Calculated properties

[r2SCAN] BiGaRh2 in P4/nmm: bulk modulus = 48 GPa
[r2SCAN] ScPd2LiSe2 in I-42d: net magnetic moment = 0.0 μB per atom
[r2SCAN] Mo7Li5N12 in C2/m, neutral nitrogen monovacancy (V_N), N-rich: formation energy = 0.8 eV
[r2SCAN] Ni3Zr3Sb4 in I-43d, (110) surface: adsorption energy of whole CH4 in r2SCAN = -0.29 eV
[r2SCAN] CsAl3Si2F18 in P-3m1: density = 2.40 g/cm³, cohesive energy = 5.13 eV/atom
[r2SCAN] Ti3Mg4O10 in C2: bulk modulus = 149 GPa
[r2SCAN] hematite (Fe2O3), (01-12) surface: surface energy = 1.2 J/m² [experiment: Fe2O3 (haematite, R-3c): mean surface energy 1.357 J/m² (surface free energy in vacuo)]
[r2SCAN] Ga8Rh4NiCo3 in Pm-3m: largest atomic moment = 1.28 μB, magnetisation = 0.05 T, size of the spin polarisation at Fermi level = 23 %, lead of parallel spins over the best other order = -55 meV per magnetic atom
[r2SCAN] Sc4ON3 in P4/mmm: net magnetic moment = 0.0 μB per atom
[r2SCAN] OsNdB4 in Pbam, (010) surface: work function = 3.8 eV
[DD-r²SCANH with spin-orbit coupling] BeHgSe2 in I-42d: excess of the least direct gap over the band gap by DD-r2SCANH = 0.00 eV
[r2SCAN] WTl2O6 in P21/c, (311) surface (remark: perhaps lowered by a distortion): surface energy = 0.7 J/m²
[r2SCAN] GaZr3N in Cmcm: density = 6.92 g/cm³, energy above competing phases = -61 meV/atom, cohesive energy = 6.12 eV/atom, states at Fermi level = 0.52 per eV per atom
[r²SCAN+rVV10] CuLu2LiSe4 in P2/m, (001) surface: ionization potential = 5.3 eV
[r²SCAN+rVV10] GeS in P21/c: computed band gap = 1.1 eV [experiment: GeS (Pnma): band gap 1.8 eV (300 K)]
[HSE06] AlBePSe in P3m1: computed band gap = 2.7 eV